First-principles data

* orthorhombic Al6Ir3Co3Ta4 (space group Fmm2): PET-OMat-S (machine-learned potential) transverse sound velocity v_t of the polycrystalline aggregate 2.141 km s⁻¹, θ_D^el 293.7 K
* orthorhombic ordered Hg0.25Zn0.25Cd0.5S (space group Amm2): Stillinger-Weber (force field) transverse sound velocity v_t of the polycrystalline aggregate 2.456 km s⁻¹, θ_D^el 284.3 K
* orthorhombic MoNbW6Ta2 (space group Amm2): r2SCAN meta-GGA transverse sound velocity v_t of the polycrystalline aggregate 2.650 km s⁻¹, θ_D^el 347.5 K
* monoclinic BaCa2La3Ge3Sn3 (space group C2): SevenNet-0 (machine-learned potential) transverse sound velocity v_t of the polycrystalline aggregate 1.610 km s⁻¹, θ_D^el 172.6 K
* Cd4Hg2SeSTe4 (space group C222): Stillinger-Weber (force field) transverse sound velocity v_t of the polycrystalline aggregate 1.797 km s⁻¹, θ_D^el 190.0 K
* orthorhombic CuAsSe2 (space group Pna21): GGA-PBEsol transverse sound velocity v_t of the polycrystalline aggregate 1.618 km s⁻¹, θ_D^el 193.1 K
* ZnIn2SeS3 (space group Cm): PET-OMat-S (machine-learned potential) transverse sound velocity v_t of the polycrystalline aggregate 2.157 km s⁻¹, θ_D^el 242.5 K
* trigonal Ca6Sb5P (space group P31m): PET-OMat-S (machine-learned potential) transverse sound velocity v_t of the polycrystalline aggregate 2.148 km s⁻¹, θ_D^el 225.7 K
* monoclinic ZnAgPS2O2 (space group C2): SevenNet-l3i5 (machine-learned potential) transverse sound velocity v_t of the polycrystalline aggregate 1.894 km s⁻¹, θ_D^el 238.2 K
* CuAg3Cd2Sn2Se8 (space group C2): PET-OMat-S (machine-learned potential) transverse sound velocity v_t of the polycrystalline aggregate 1.660 km s⁻¹, θ_D^el 183.1 K
* monoclinic Zn3Cd3TeS3Se2 (space group Cm): PET-OMat-S (machine-learned potential) transverse sound velocity v_t of the polycrystalline aggregate 2.051 km s⁻¹, θ_D^el 231.6 K
* Hf2SnGeO8 (space group I-4m2): MACE-MPA-0+D3(BJ) (machine-learned potential) transverse sound velocity v_t of the polycrystalline aggregate 2.772 km s⁻¹, θ_D^el 400.7 K
* monoclinic Ca6Si2SO (space group C2/m): GGA-PBEsol transverse sound velocity v_t of the polycrystalline aggregate 3.091 km s⁻¹, θ_D^el 358.2 K
* triclinic AlGaMgSe2STe (space group P1): PET-OMat-S (machine-learned potential) transverse sound velocity v_t of the polycrystalline aggregate 2.182 km s⁻¹, θ_D^el 240.4 K
* monoclinic GaAlSr3As4 (space group C2): PET-OMAD-S+D3(BJ) (machine-learned potential) transverse sound velocity v_t of the polycrystalline aggregate 2.449 km s⁻¹, θ_D^el 276.4 K
* monoclinic Al3Ga2BSb6 (space group Cm): MACE-MPA-0 (machine-learned potential) transverse sound velocity v_t of the polycrystalline aggregate 2.262 km s⁻¹, θ_D^el 248.2 K
* orthorhombic Zr2Hf2SiC2 (space group Cmcm): PET-MAD-S 1.6 (machine-learned potential) transverse sound velocity v_t of the polycrystalline aggregate 3.489 km s⁻¹, θ_D^el 458.9 K
* Zr6Ni2LiCu3Al6 (space group P-6): MACE-MPA-0 (machine-learned potential) transverse sound velocity v_t of the polycrystalline aggregate 3.037 km s⁻¹, θ_D^el 396.6 K
* monoclinic Li3Cu2Au4 (space group C2/m): GGA-PBEsol transverse sound velocity v_t of the polycrystalline aggregate 1.710 km s⁻¹, θ_D^el 235.2 K
* La2CrAl3 (space group P63/mmc): GGA-PBEsol transverse sound velocity v_t of the polycrystalline aggregate 3.004 km s⁻¹, θ_D^el 357.0 K
* monoclinic Al4Sc3YO12 (space group Pm): SevenNet-0 (machine-learned potential) transverse sound velocity v_t of the polycrystalline aggregate 4.858 km s⁻¹, θ_D^el 752.8 K
* orthorhombic VNbO5 (space group Pmn21): rVV10 transverse sound velocity v_t of the polycrystalline aggregate 3.270 km s⁻¹, θ_D^el 459.6 K
* monoclinic BiCaSbO4 (space group Cm): GGA-PBEsol transverse sound velocity v_t of the polycrystalline aggregate 2.070 km s⁻¹, θ_D^el 269.6 K
* orthorhombic WNbTa6C4N4 (space group Fmm2): PET-OMAD-S (machine-learned potential) transverse sound velocity v_t of the polycrystalline aggregate 3.635 km s⁻¹, θ_D^el 542.6 K